First-principles data

When the Ba-Ni-Pb compound BaNiPb2 [Cmcm] (-1% uniaxial strain along [100]) is calculated with HSE03, the calculated band gap is 0.00 eV.
We ran DFT-r2SCAN on the manganese phosphide Mn2P [P63/mmc] and found that its density is 6.936 g/cm³, its mean distance to the nearest neighbour is 2.191 Å, its lattice constant a is 2.838 Å, its lattice constant c is 9.669 Å and its mean distance from the P site to its 6 nearest neighbours is 2.191 Å. As measured, Mn2P (P-62m) has a density of 6.33 g/cm³.
We ran DFT-PBEsol on the Co-Pt compound CoPt5 [C2/m] (at 16 GPa) and found that its density of states within about 0.2 eV of the Fermi level is 1.282 states/eV per atom, its spin polarisation near the Fermi level is -17.91 %, its shear modulus (Hill average) is 113.5 GPa, its Young's modulus (Hill average) is 307.5 GPa, its largest spin moment on one atom is 1.947 μB and its Poisson's ratio (Hill average) is 0.355.
We ran GLLB-SC on zincblende MgSe (+2.25% shear strain between [001] and [110]) and found that its hole mass (harmonic mean over directions) is 0.631 m_e.
When the platinum indium silicide PtInSi [P4/nmm] (+1.5% uniaxial strain along [110]) is calculated with DFT-r2SCAN, the density of states within about 0.2 eV of the Fermi level is 0.301 states/eV per atom, the energy relative to the unstrained cell is 1.144 meV/atom and the uniaxial stress, positive in tension is 1.161 GPa.
When the Nb-Ta compound Nb11Ta [Cmmm] (at 6 GPa) is calculated with DFT-r2SCAN (remark: doubtful: the k-mesh, or the interpolation on it, may be too coarse), the lattice constant a is 4.644 Å, the lattice constant b is 13.80 Å, the shortest distance from Nb to its first shell of neighbours is 2.807 Å and the longest distance from Nb to its first shell of neighbours is 2.845 Å.
We ran DFT-r2SCAN on O9PbSi4 [P-6c2] and found that its elastic constant C13 is 103.9 GPa, its elastic constant C33 is 325.1 GPa, its elastic constant C44 is 41.04 GPa, its Poisson's ratio (Hill average) is 0.319, its longitudinal speed of sound in a polycrystal is 7.146 km/s and its transverse speed of sound in a polycrystal is 3.684 km/s.
When HfTi2Ga4 [Immm] is calculated with DFT-r2SCAN, the lattice constant a is 3.179 Å, the lattice constant b is 4.099 Å, the lattice constant c is 17.61 Å, the density is 8.006 g/cm³, the mean distance to the nearest neighbour is 2.583 Å and the shortest distance from Hf to its first shell of neighbours is 2.872 Å.